silanol-terminated SiO2 (α-cristobalite, (101) face) with 4.9 single ≡Si–OH sites per nm², N atom (in C4H13N2Si; bonded to 2 C and Si) of the adsorbed product of the step O-H* + SiH(NMe2)3 → O-SiH(NMe2)2* + HNMe2, coverage 0.61 per nm²; r2SCAN ΔSCF on r2SCAN+rVV10 geometries (remark: not checked against measurements; the product may have lower forms); E_B(N 1s) − E_B(N 1s, N bonded to 2 C and Si in gas-phase SiH(NMe2)3): 0.50 eV; initial-state contribution to ΔE_B(N 1s), referenced to the N site with one Si and 2 C neighbors in HSi[N(CH3)2]3(g): 0.98 eV; final-state (screening) part of the N 1s shift (relative to N bonded to 2 C and Si in gaseous SiH(NMe2)3): -0.48 eV